Se-site Bi (Bi_Se) (site 3 of 4) in ordered In0.25Ga0.75Se (P3m1, no. 156) (1 out of 16) was studied in PBE+D3(BJ), where its substitution energy equals 2.0 eV. Within PET-OMat-S (machine-learned potential), Bi-site Sb (Sb_Bi) in C15 CsBi2 (1 out of 16) is found to have a substitution energy of 0.0 eV. Si-site B (B_Si) (next to 4 Si) in ordered Sn0.125Si0.875 (P-43m, no. 215) (1 out of 28) was studied in PET-OMAD-S (machine-learned potential), where its substitution energy equals 0.4 eV. Zn-site In (In_Zn) in Mg2Cu3Zn (R-3m, no. 166) (1 out of 4) was studied in PET-OMat-S (machine-learned potential), where its substitution energy equals 0.4 eV.